Calculated properties

Q: What does SOGGA give for CsNO3 [#59] ((100) in-plane biaxial strain of +2%, no out-of-plane cell relaxation)?
A: The calculated direct band gap is 3.103 eV.

Q: What does PBEsol give for Na3Li2InO4 [#5]?
A: The max. Γ phonon freq. (computed cell) is 536.6 cm^-1.

Q: What does HSE06 give for NiZn2 [#164] (remark: without LO-TO splitting)?
A: The ω_max(Γ) is 241 cm^-1.

Task: estimate the HSE06 result for ZrWCoSi2 [#22].
Answer: calculated band gap Eg 0.0 eV

Task: estimate the TM result for Zr4C3O [Pm-3m].
Answer: volume per atom 13 Å³/atom

Task: estimate the r2SCAN result for Hf2NiGa [P4/mmm].
Answer: ρ 11.98 g cm⁻³, average distance from each atom to its closest neighbor 2.785 Å, lattice parameter a 2.997 Å, c lattice constant 7.492 Å and average nearest-neighbor distance at the 14-coordinate Hf site 3.009 Å

Q: What does MS-B86bl give for SrAu2Al3 [#191]?
A: The formation enthalpy is -0.6 eV per atom.

Q: What does rVV10 give for HfZrS3Se [#6] (+2% axial strain in the [001] direction)?
A: The volume per atom is 24 Å³/atom.

Task: estimate the HSE06 result for MoSi2-type Au2Al ((110) in-plane biaxial strain of +3%, no out-of-plane cell relaxation).
Answer: average DOS within approximately ±0.2 eV of the Fermi level 0.209 states/eV per atom, mean magnitude of the group velocity on the Fermi surface 13.17 10⁵ m/s, strain energy 25.44 meV per atom and half-trace of the in-plane stress tensor (compression negative) 7.532 GPa

Q: What does vdW-DF3-opt2 give for Cs2PbF6 [P-3m1]?
A: The Hill-averaged shear modulus GH is 12.75 GPa, the VRH-averaged elastic modulus E is 32.93 GPa, the elastic stiffness coefficient c11 is 45.17 GPa, the elastic stiffness coefficient c12 is 19.99 GPa and the elastic stiffness coefficient c13 is 18.39 GPa.

Task: estimate the PBEsol result for Hf2IrSi2 [#71].
Answer: frequency of the lowest Γ-point optical mode (negative values denote imaginary frequencies) 116.8 cm^-1

Q: What does MACE-MPA-0 (machine-learned potential) give for Li2BaCaSb2 [#164] (remark: without LO-TO splitting)?
A: The ω_max(Γ) is 343 cm^-1.

Task: estimate the optB88-vdW result for Y2S2Te [#71].
Answer: calculated band gap Eg 1.8 eV

Task: estimate the MACE-MPA-0 (machine-learned potential) result for PbSnSSe [#10] (under biaxial strain of -0.8% in the (010) plane).
Answer: frequency of the lowest Γ-point optical mode (negative values denote imaginary frequencies) -69.08 cm^-1

Task: estimate the PBEsol result for HfRu2In [Fm-3m].
Answer: volume per atom 16 Å³/atom

Task: estimate the r2SCAN result for Ti6WMoC4 [#160].
Answer: calculated band gap Eg 0.0 eV